Compound  Space group  Theory  Result
tetragonal AlB₄N₅  I-4  HSE06  calculated Eg (direct) 6.088 eV; harmonic average of the effective mass of holes over crystal directions 0.562 m_0
orthorhombic Na₂Ge₄O₉  Pca2₁  PBEsol  heat of formation -1.75 eV atom⁻¹
KYSiSe2S2  P21  HSE06  calculated Eg (direct) 3.486 eV
rhombohedral AlB₆P₇  R3  PBEsol  calculated Eg (direct) 2.145 eV